DFT results

NaCoO2 [Pmmn] was studied in mBJ, where its magnetic moment equals 0.50 Bohr magnetons per atom.

Within r²SCAN, Co [I4/mmm] is found to have a magnetic moment of 1.82 Bohr magnetons per atom. When Co (P63/mmc) is measured, the saturation moment per atom is 1.716 μB.

orthorhombic ordered Ba$_{0.5}$Sr$_{0.5}$Ni$_{2}$O$_{4}$ [No. 59] was studied in PBE+U, where its magnetic moment equals 0.29 Bohr magnetons per atom.

Within GGA-PBE, tetragonal PdIrFe$_{2}$ [No. 123] is found to have a magnetic moment of 0.00 Bohr magnetons per atom.

Within LDA, MnFe2PdNi2 [Cm] is found to have a magnetic moment of 1.56 Bohr magnetons per atom.

trigonal VMoTe$_{2}$Se$_{2}$ [No. 156] ((0001) biaxial strain, ε = +1.5%) was studied in GGA-PBEsol, where its magnetic moment equals 0.13 Bohr magnetons per atom.

Within PBE+D3(BJ), trigonal VHf$_{2}$Se$_{3}$Te$_{3}$ [No. 156] is found to have a magnetic moment of 0.13 Bohr magnetons per atom.

Within AM05, rhombohedral TiKSe$_{2}$ [No. 160] (biaxially strained by -4.5% in the (0001) plane, cell otherwise fixed) is found to have a magnetic moment of 0.00 Bohr magnetons per atom.

Within GGA-PBEsol, tetragonal MnSnSr$_{2}$O$_{6}$ [No. 123] (remark: not the ground state) is found to have a magnetic moment of 0.30 Bohr magnetons per atom.

Within mBJ, rutile-type VF$_{2}$ ((001) biaxial strain, ε = -1%) is found to have a magnetic moment of 1.00 Bohr magnetons per atom.

trigonal Cr$_{4}$FeSr$_{5}$O$_{14}$ [No. 164] was studied in PBE+U, where its magnetic moment equals 0.08 Bohr magnetons per atom.

monoclinic NiCo$_{2}$Fe$_{2}$ [No. 12] was studied in GGA-PBE, where its magnetic moment equals 1.83 Bohr magnetons per atom.

Within GGA-PBE, orthorhombic InVLu [No. 42] is found to have a magnetic moment of 0.00 Bohr magnetons per atom.

Within PBE+U, monoclinic Mn$_{2}$Rb$_{6}$O$_{5}$ [No. 12] is found to have a magnetic moment of 0.00 Bohr magnetons per atom.

Within PBE+U, orthorhombic HfNiRbF$_{7}$ [No. 63] is found to have a magnetic moment of 0.20 Bohr magnetons per atom.

Within GGA-PBEsol, L11 NiCu [R-3m] (remark: doubtful) is found to have a magnetic moment of 0.04 Bohr magnetons per atom.

Within GGA-PBEsol, CdCoF4 [Cmmm] (spins ferromagnetic) is found to have a magnetic moment of 0.50 Bohr magnetons per atom.

Within GGA-PBE, tetragonal FeMn$_{2}$CGa [No. 123] (remark: doubtful) is found to have a magnetic moment of 0.81 Bohr magnetons per atom.

Within GGA-PBE, TiNi [Pm-3m] (on the lattice of TiPt) is found to have a magnetic moment of 0.00 Bohr magnetons per atom.

Within GGA-PBEsol, trigonal MnCr$_{2}$Sb$_{3}$ [No. 164] ((0001) biaxial strain, ε = -0.5%) is found to have a magnetic moment of 1.32 Bohr magnetons per atom.

orthorhombic Fe$_{10}$Mo$_{2}$Eu [No. 71] was studied in PBE+U, where its magnetic moment equals 0.88 Bohr magnetons per atom.

rhombohedral PdMn [No. 166] was studied in RPBE (remark: not the ground state), where its magnetic moment equals 2.16 Bohr magnetons per atom.

Within GGA-PBEsol, FePtNi6 [P4/mmm] (+3% uniaxial strain along [100], other dimensions held) is found to have a magnetic moment of 0.84 Bohr magnetons per atom.

cubic Ni$_{3}$PF$_{12}$ [No. 229] was studied in r²SCAN, where its magnetic moment equals 0.31 Bohr magnetons per atom.